With r²SCAN, we obtain for orthorhombic ordered Ba₁.₅Sr₁.₅Zn (Immm, orthorhombic) a formation energy from the elements of -0.09 eV/atom.

With SevenNet-l3i5 (machine-learned potential), we obtain for rhombohedral In₂LaRbCl₆ (R3, rhombohedral) a formation energy from the elements of -1.73 eV/atom.

Calculations on tetragonal WHf₅ (P4/mmm, tetragonal) with GGA-PBEsol yield a formation energy from the elements of 0.11 eV/atom.

With GGA-PBEsol, we obtain for monoclinic InBiTe₃ (P2₁/m, monoclinic) a formation energy from the elements of -0.21 eV/atom.

With LAK, we obtain for tetragonal Ir₃TaTi₄ (I4/mmm, tetragonal) (remark: doubtful: it includes the strain energy of another functional's geometry) a formation energy from the elements of -0.79 eV/atom.

Calculations on monoclinic In₅P₂As₂Sb (Cm, monoclinic) with HSE (remark: doubtful: it includes the strain energy of another functional's geometry) yield a formation energy from the elements of -0.30 eV/atom.

Calculations on rhombohedral Ga₂AlB₆ (R3̄m, rhombohedral) with PET-MAD-S 1.6 (machine-learned potential) yield a formation energy from the elements of 0.26 eV/atom.

Calculations on tetragonal Pd₅NiTi₂ (I4/mmm, tetragonal) with r²SCAN+rVV10 yield a formation energy from the elements of -0.60 eV/atom.

With MS2, we obtain for triclinic AlGaHgS₃Se (P1, triclinic) (remark: doubtful: it includes the strain energy of another functional's geometry) a formation energy from the elements of -0.75 eV/atom.

With GGA-PBEsol, we obtain for monoclinic MgBaB₂O₅ (C2, monoclinic) a formation energy from the elements of -2.74 eV/atom.

Calculations on hexagonal AlTi₄C₂Se (P6̄m2, hexagonal) with SevenNet-l3i5 (machine-learned potential) yield a formation energy from the elements of -0.93 eV/atom.

Calculations on rhombohedral Ti₃S₅Se (R3, rhombohedral) with rVV10 yield a formation energy from the elements of -1.38 eV/atom.

With MACE-MPA-0+D3(BJ) (machine-learned potential), we obtain for triclinic Sc₂Si₄O₁₁ (P1̄, triclinic) a formation energy from the elements of -3.10 eV/atom.

With r²SCAN+rVV10, we obtain for HfSnTe4 (P3m1) (remark: doubtful: it includes the strain energy of another functional's geometry) a formation energy from the elements of -0.55 eV/atom.

Calculations on tetragonal AlRhRuNb (P4mm, tetragonal) with LAK (remark: doubtful: it includes the strain energy of another functional's geometry) yield a formation energy from the elements of -0.68 eV/atom.

Calculations on TiNbCr4 (F-43m) with RPA@r²SCAN yield a formation energy from the elements of -0.10 eV/atom.

With GGA-PBEsol, we obtain for monoclinic ordered ZrSi₀.₇₅Ge₁.₂₅ (Cm, monoclinic) a formation energy from the elements of -0.71 eV/atom.

With r²SCAN+SOC, we obtain for monoclinic Sc₄PAsBiSb (P2/m, monoclinic) a formation energy from the elements of -1.30 eV/atom.

With r²SCAN, we obtain for tetragonal SnBe₂SiP₄ (I4̄, tetragonal) a formation energy from the elements of -0.36 eV/atom.

With r²SCAN, we obtain for orthorhombic Mg₂Cd₂STe₂Se (Amm2, orthorhombic) a formation energy from the elements of -0.96 eV/atom.

With rev-vdW-DF2, we obtain for monoclinic Hg₆Se₂Te₃S (C2, monoclinic) a formation energy from the elements of -0.11 eV/atom.

Calculations on trigonal V₃TaGe₂C₂ (P3m1, trigonal) with MACE-MPA-0 (machine-learned potential) yield a formation energy from the elements of -0.52 eV/atom.

With r²SCAN, we obtain for tetragonal GaZn₂BaSi (I4mm, tetragonal) a formation energy from the elements of -0.37 eV/atom.

Calculations on hexagonal Al₂CuIr (P6̄m2, hexagonal) with HSE yield a formation energy from the elements of -0.44 eV/atom.

With r²SCAN+SOC, we obtain for monoclinic LaSr₂AgSe₄ (P2/m, monoclinic) a formation energy from the elements of -1.87 eV/atom.

With GGA-PBEsol, we obtain for CdZn6S7 (R3m) a formation energy from the elements of -0.79 eV/atom.

Calculations on tetragonal In₆Ni (P4/mmm, tetragonal) with HSE (remark: doubtful: it includes the strain energy of another functional's geometry) yield a formation energy from the elements of -0.03 eV/atom.

Calculations on tetragonal Ni₂SrSi₂N (I4/mmm, tetragonal) with r²SCAN-L yield a formation energy from the elements of -0.78 eV/atom.

With LDA, we obtain for orthorhombic PbSi₃CGe₃ (Pmm2, orthorhombic) a formation energy from the elements of 0.29 eV/atom.

With GGA-PBEsol, we obtain for orthorhombic Ti₃SnC₂Ge₂ (Pmm2, orthorhombic) a formation energy from the elements of 0.18 eV/atom.

With r²SCAN, we obtain for orthorhombic MgHg₂Te₃ (Imm2, orthorhombic) a formation energy from the elements of -0.47 eV/atom.

With LDA, we obtain for V6N2O (P-31m) a formation energy from the elements of -1.28 eV/atom.